Simulation summary

Task: estimate the TASK result for Hf on Si's site near the interface of HfO2 on Si(001) (1.3 Å into the Si from interface 2, the lower (001) face of Si against HfO2, at a site bonded to 4 Si) (remark: one site in one model; one charge is only metastable; includes a wider rearrangement of the stack; its depth differs with its charge).
Answer: +1/0 trap level above the silicon valence band edge -0.25 eV

Q: What does TASK give for an O vacancy with 2 N in place of 2 O beside it near the interface of Al2O3 on Si(001) (0.2 Å into the amorphous Al2O3 from interface 1, the upper (001) face of Si against Al2O3) (remark: one site in one model; one charge is only metastable; includes a wider rearrangement of the stack; its rebonding leaves an atom further out short of a bond; the same calculation in HSE06 missed its lab check)?
A: The -1/-2 trap level above the silicon valence band edge is -0.23 eV.

Q: What does r2SCAN give for Se_Si near the SiO2/Si(001) interface (3.7 Å into the Si from interface 1) (remark: one site in one model; the same calculation in HSE06 missed its lab check)?
A: The +2/+1 trap level above the silicon valence band edge is 0.03 eV and the +1/0 trap level above the silicon valence band edge is 0.65 eV.

Q: What does HSE06 give for oxygen vacancy near the HfSiO4/Si(001) interface (5.6 Å into the amorphous HfSiO4 from interface 1, the upper (001) face of Si against HfSiO4, at a site bonded to 1 Hf + 1 Si) (remark: one site in one model; one charge is only metastable; this method missed its lab check)?
A: The +1/0 trap level above the silicon valence band edge is -0.30 eV, the separation of the Si conduction-band bottom from the +1/0 charge-state transition level, E_CBM − ε is 1.42 eV, the +1/0 trap level above the valence band edge of amorphous HfSiO4 is 2.60 eV and the depth of the (+1/0) defect level below the conduction band edge of amorphous HfSiO4 is 3.30 eV.

Q: What does HISS give for a Si vacancy with added 2 H near the interface of Si2N2O on Si(001) (3.5 Å into the Si from interface 1) (remark: one site in one model; one charge is only metastable; includes a wider rearrangement of the stack; a broken-symmetry spin state; the same calculation in HSE06 missed its lab check)?
A: The 0/-1 trap level above the silicon valence band edge is 1.48 eV.

Task: estimate the r2SCAN result for an O vacancy near the interfaces of Hf0.5Zr0.5O2 over SiO2 on Si(001) (0.9 Å into the amorphous Hf0.5Zr0.5O2 from interface 3, the second interface of SiO2 with Hf0.5Zr0.5O2, at a site bonded to 1 Si + 2 Zr) (remark: one site in one model; one charge is only metastable; the same calculation in HSE06 missed its lab check).
Answer: +1/0 trap level above the silicon valence band edge -0.57 eV

Task: estimate the HISS result for oxygen vacancy near the Si4O5N2/Si(001) interface (4.8 Å into the amorphous Si4O5N2 from interface 2, at a site bonded to 2 Si) (remark: one site in one model; a metastable level in HSE06; the carrier is trapped on other atoms nearby; its rebonding leaves an atom further out short of a bond; not converged with the cell's size; the same calculation in HSE06 missed its lab check).
Answer: +2/+1 trap level above the silicon valence band edge 0.37 eV

Task: estimate the TASK result for Pt on Si's site near the interface of Si3N4 on Si(001) (3.9 Å into the Si from interface 1) (remark: one site in one model).
Answer: 0/-1 trap level above the silicon valence band edge 0.77 eV